Computed values

A Ga atom (neighbours O at 1.84, 1.84 and 1.86 Å; nearest metal Ga at 2.70 Å; 1.93 Å from the defect) with the most spin in its sphere at an O vacancy holding one H (charge 0; as H on metal; the missing O was bonded to 3 Ga and 1 Zn; nearest metals Ga at 1.6 Å, Ga at 1.9 Å, Ga at 2.0 Å, Zn at 2.6 Å and Ga at 3.5 Å) in amorphous ternary oxide containing gallium and zinc in a mole ratio of 5 to 1 was studied in DFT-r2SCAN (remark: not checked against measurements; a learned potential made the glass; this method's Ga and In couplings were 30 to 70% too small in two measured radicals; the isotropic part lacks core polarization; this form is never the stable one in HSE06), where its isotropic ⁶⁹Ga hyperfine coupling equals 2061 MHz, its principal ⁶⁹Ga hyperfine value (smallest in size) equals 1984 MHz, its principal ⁶⁹Ga hyperfine value (middle in size) equals 1988 MHz and its principal ⁶⁹Ga hyperfine value (largest in size) equals 2210 MHz.
Within HSE06 on r²SCAN geometries, a Ga atom (neighbours O at 1.83, 1.88 and 1.94 Å; nearest metal Zn at 2.96 Å; 1.9 Å from the defect) with the most spin in its sphere at an O vacancy (charge +1; the missing O was bonded to 3 Ga; nearest metals Ga at 1.8 Å, Ga at 1.9 Å, Ga at 2.2 Å, Zn at 2.8 Å and Ga at 3.5 Å) in amorphous multicomponent oxide with In, Ga and Zn cations in a mole ratio of 1:2:1 (remark: not checked against measurements; a learned potential made the glass; this method's Ga and In couplings were 30 to 70% too small in two measured radicals; the isotropic part lacks core polarization; this form is never the stable one in HSE06) is found to have an isotropic ⁶⁹Ga hyperfine coupling of 2663 MHz, a principal ⁶⁹Ga hyperfine value (smallest in size) of 2580 MHz, a principal ⁶⁹Ga hyperfine value (middle in size) of 2583 MHz and a principal ⁶⁹Ga hyperfine value (largest in size) of 2825 MHz.